Calculations on the reaction MoCl5 → MoCl4* + Cl* at a full inhibitor layer of trimethoxy(propyl)silane (bound by Si(nPr)(OMe)3 + H* → SiC5H13O2* + CH4O; 2.5 per nm²) on a-HfO2 with an OH site density of 6.7 sites/nm² (1.19 nm² cell) with HSE06-D3(BJ)//r2SCAN+rVV10 (remark: not checked against measurements; from a constrained structure, not a true saddle; one patch of a glass that a learned potential made) yield a transition-state energy relative to the separated reactants of 0.42 eV and an inhibitor-induced shift in transition-state energy (inhibited minus uninhibited surface, each at its best site) of 3.32 eV.